First-principles data

We ran DFT (PBEsol) on NiAs-type MnSb(10-10) surface in P6$_{3}$/mmc, no. 194 (slab thickness = 14.2 Å) (remark: doubtful: it includes the strain energy of another functional's geometry) and found that its surface energy γ is 1.05 J m-2.
We ran r2SCAN+D3(BJ) on a sheet of Bi2Sb2SeTe5 in Pm (2 layers) and found that its cleavage energy is 0.31 J m-2.
We ran DFT (PBE) on PbHCl(11-20) surface in P6$_{3}$/mmc, no. 194 (slab thickness = 3.9 Å) and found that its calculated E$_{g}$^dir is 1.236 eV.
When ThNi(100) surface in Pnma, no. 62 (slab thickness = 13.9 Å) is calculated with PET-OMat-S (machine-learned potential), the surface energy γ is 1.39 J m-2.